Calculated properties

According to harmonic transition-state theory on RPBE//rev-vdW-DF2, Al(N(CH$_{3}$)$_{2}$)Cp* → Al(N(CH$_{3}$)$_{2}$)* + Cp* on Al/Ir-terminated IrAl(110) (* = adsorbed) has a base-10 logarithm of the forward reaction rate constant in s⁻¹ at 200 °C of 10.7, a base-10 logarithm of the forward reaction rate constant in s⁻¹ at 300 °C of 11.2, a base-10 logarithm of the forward reaction rate constant in s⁻¹ at 400 °C of 11.6 and a base-10 logarithm of the per-site reverse rate constant in s⁻¹ at 300 °C and unit coverages of 8.4.
According to B2GP-PLYP-D3(BJ)//ωB97X-D3(BJ), the gas-phase dissociative electron attachment e⁻ + Zn(OH)(acac) → Zn(acac) + OH⁻ (acac: acetylacetonato) (remark: not checked against measurements) has a thermochemical onset at 0 K of 2.45 eV.
According to r2SCAN, an O atom (bonded to 3 In and 1 Zn; 3.21 Å from the defect) at interstitial H (charge +1; as a hydroxyl; nearest metals Zn at 2.3 Å, Ga at 2.4 Å, Zn at 2.7 Å, In at 2.8 Å and Ga at 2.9 Å) in amorphous InGaZnO_x (In/Ga/Zn molar ratio 3/1/2) (remark: not checked against measurements; a learned potential made the glass; without the cell's charged background, about 0.2 eV higher per unit of positive charge; with the core hole its sign may differ) has an O 1s BE shift (initial state only) vs. mean O BE of the defect-free film of 0.23 eV and an initial-state chemical shift of the O 1s XPS binding energy from the same atom's defect-free value of 0.17 eV.
According to RPBE//rev-vdW-DF2, CH$_{3}$C(C)CH$_{2}$(ads) → CH$_{3}$C(C)CH(ads) + H(ads) on the Ir(111) surface (remark: not checked against measurements) has a ΔE of reaction with adsorbates at infinite separation of 0.13 eV.